DFT results

- Hf1 S6 Sn1 Zr1 (#156): r²SCAN (remark: doubtful: it includes the strain energy of another functional's geometry) E_form -1.40 eV/atom
- K2CdGeSe4 (I-4): HSE calculated direct gap Eg,dir 2.577 eV, optical transition energy (median) 6.359 eV